DFT results

Within LAK on r²SCAN geometries, an O atom (bonded to 1 Ga and 3 Zn; 2.69 Å from the defect) at interstitial H (charge -1; as H on metal; nearest metals Zn at 1.7 Å, Zn at 1.7 Å, Ga at 3.1 Å, Ga at 3.2 Å and Ga at 3.4 Å) in amorphous Ga-Zn oxide (Ga:Zn = 1:1) (remark: such values missed their lab check; a learned potential made the glass; usually not the lowest form at this charge) is found to have a nuclear quadrupole coupling constant C_Q of ¹⁷O of 3.07 MHz.